Within r²SCAN+rVV10, the ligand transfer F* + SiF3Cl → Cl* + SiF4, which hands Cl to a top Li atom (originally bonded to 5 F) on LiF(100) surface (1.18 nm² cell) is found to have a bond distance of the new Cl–Li bond in the final state of 2.37 Å.